Calculated properties

We ran a learned potential, harmonic, on a structure that the potential relaxed and DFT didn't on Ba2S3 in I41md, tetragonal and found that its lowest Γ-point optical phonon frequency from a machine-learned potential (negative if imaginary) is 32 cm^-1, its highest zone-centre mode wavenumber from an ML force field neglecting LO/TO splitting is 482 cm^-1, its lowest cell-doubling zone-boundary phonon frequency (MLIP, imaginary modes shown as negative) is 17 cm^-1, its wavenumber of the largest imaginary mode from a machine-learned force field (written as negative, 0 if absent) is 0 cm^-1, its highest phonon wavenumber calculated with a machine-learning force field is 483 cm^-1 and its ⟨ωph⟩ (ML potential) is 158 cm^-1. We ran a learned potential, harmonic, on a structure that the potential relaxed and DFT didn't on IrBi2 in Pnnm and found that its lowest Γ-point optical phonon frequency from a machine-learned potential (negative if imaginary) is 68 cm^-1, its highest zone-centre mode wavenumber from an ML force field neglecting LO/TO splitting is 169 cm^-1, its lowest cell-doubling zone-boundary phonon frequency (MLIP, imaginary modes shown as negative) is -55 cm^-1, its wavenumber of the largest imaginary mode from a machine-learned force field (written as negative, 0 if absent) is -55 cm^-1 and its highest phonon wavenumber calculated with a machine-learning force field is 172 cm^-1. We ran a learned potential, harmonic, on a structure that the potential relaxed and DFT didn't on HfBi in Cmcm, orthorhombic and found that its lowest Γ-point optical phonon frequency from a machine-learned potential (negative if imaginary) is 36 cm^-1, its highest zone-centre mode wavenumber from an ML force field neglecting LO/TO splitting is 163 cm^-1, its lowest cell-doubling zone-boundary phonon frequency (MLIP, imaginary modes shown as negative) is 20 cm^-1, its wavenumber of the largest imaginary mode from a machine-learned force field (written as negative, 0 if absent) is 0 cm^-1, its highest phonon wavenumber calculated with a machine-learning force field is 164 cm^-1 and its ⟨ωph⟩ (ML potential) is 104 cm^-1. When Sr2Co(BO3)2 in C2/m, monoclinic is calculated with a learned potential, harmonic, on a structure that the potential relaxed and DFT didn't, the lowest Γ-point optical phonon frequency from a machine-learned potential (negative if imaginary) is 114 cm^-1, the highest zone-centre mode wavenumber from an ML force field neglecting LO/TO splitting is 1273 cm^-1, the lowest cell-doubling zone-boundary phonon frequency (MLIP, imaginary modes shown as negative) is 69 cm^-1, the wavenumber of the largest imaginary mode from a machine-learned force field (written as negative, 0 if absent) is 0 cm^-1, the highest phonon wavenumber calculated with a machine-learning force field is 1386 cm^-1 and the ⟨ωph⟩ (ML potential) is 467 cm^-1.